First-principles data

We ran r²SCAN on an In atom (bonded to 6 O at 2.07 to 2.30 Å) in amorphous InGaZnO4 (cooled at 270 K/ps) (defect-free, quenched sample 2) (remark: such values missed their lab check, which had only other elements; a learned potential made the glass) and found that its quadrupole coupling C_Q of ¹¹⁵In is -134 MHz and its field-gradient asymmetry η is 0.35.